formula	theory	distance to the nearest Ni atom (at the easiest hop's saddle) [Å]	height above the clean surface's outermost atom (at the easiest hop's saddle) [Å]	Bader charge (at the easiest hop's saddle) [e]	magnitude of its Hirshfeld spin moment (at the easiest hop's saddle) [μB]
single Ru adatom on the Ni(100) surface	RPBE	2.27	1.74	0.05	2.47